First-principles data

GW (G0W0 from PBE) gives zinc-blende ZnSe (F-43m) (+1% uniaxial strain along [111]) a calculated minimum direct energy gap of 2.309 eV. In experiments on unstrained ZnSe (cubic, F-43m), the band gap is 2.67 eV (300 K). PBE+D3(BJ) predicts that Hf3Ta2S2Se8 (Cm) (+2% biaxial strain in the (010) plane, other dimensions held) has a density of states within about 0.4 eV of the Fermi energy of 0.317 states/eV per atom, a ΔE vs. the undeformed cell of 5.027 meV atom⁻¹ and a direction-averaged in-plane stress σ_ip (positive for tension) of 1.785 GPa.